Calculations on YMgRhPd (space group F4̄3m) with r2SCAN yield an interband imaginary permittivity ε″ at 3 eV of 7.1 and an interband imaginary permittivity ε″ at 5 eV of 7.1.
With r2SCAN+rVV10, we obtain for C4H6N2O7SSr (space group P-1) an elastic constant C45 of -0.9 GPa, an elastic constant C46 of 1.8 GPa and an elastic constant C56 of -0.3 GPa.